Simulation summary

Ni3Si [Fm-3m] by r2SCAN => formation energy -0.35 eV per atom [experiment: Ni3Si (L12, Pm-3m): formation enthalpy = -0.3848 eV/atom]
RuCuZn2 [Fm-3m] by HSE06 (remark: without LO-TO splitting) => maximum zone-center phonon frequency (no LO-TO splitting) 222 cm⁻¹
Nb4AlSnC2 [P-6m2] by r2SCAN => formation energy -0.55 eV per atom
Al2Se5 [I4/m], ε_biax = +1% in the (001) plane, all other strains zero by r2SCAN+D3(BJ)-ATM => lowest zone-center optical phonon frequency (negative if imaginary) 96.25 cm⁻¹, ⟨ε∞⟩ 8.299, n_avg (long-wavelength limit, mean over directions) 2.881, ne − no -0.731